| Crystal | Space group | System | Theory | Remark | Ba 3d core-level binding energy shift relative to substitutional Ba on the Hf site in charge state -2 [eV] | Ba 3d BE shift due to initial-state effects, relative to the Ba-on-Hf defect at q = -2 [eV] | Ba 3d XPS shift due to final-state effects (referenced to barium substituting for hafnium in the -2 charge state) [eV] |
|---|---|---|---|---|---|---|---|
| monoclinic HfO2 | P21/c | Ba on Hf's site next to interstitial Cu, charge -3, atom: Ba with 7 O at 2.39 to 2.63 Å and 1 Cu at 2.97 Å, part of the defect | r2SCAN ΔSCF | such values missed their lab check, which had only other elements | -0.05 | 0.07 | -0.12 |